Computed values

InGaZnO4 in a low-density amorphous state at 4.75 g/cm³, In atom (bonded to 5 O; 3.50 Å from the defect) at interstitial H (charge -1; as a hydroxyl; nearest metals Zn at 2.5 Å, In at 2.6 Å, Zn at 2.6 Å, In at 3.0 Å and Zn at 3.0 Å) | LAK on r2SCAN geometries (remark: such values missed their lab check, which had only other elements; a learned potential made the glass; it may ionize in a larger cell; metals trap two of the electrons, and in HSE06 such forms are almost never as stable as charge +1) | ¹¹⁵In quadrupolar coupling constant C_Q: -77 MHz